Calculated properties

Crystal & Space group & System & Functional & Result \\
\hline
LaGaTe$_2$ & #11 & tellurium vacancy defect, site 2e, (x, y, z) = (0.72, 0.25, 0.93), μ limit with the lowest defect E$_{form}$ & r2SCAN+rVV10 with HSE06 band edges & formation energy with Fermi level in mid gap 2.33 eV \\
CdTe$_{0.375}$Se$_{0.625}$ & #186 & chemically disordered alloy & HSE06 hybrid DFT & calculated band gap 1.45 eV \\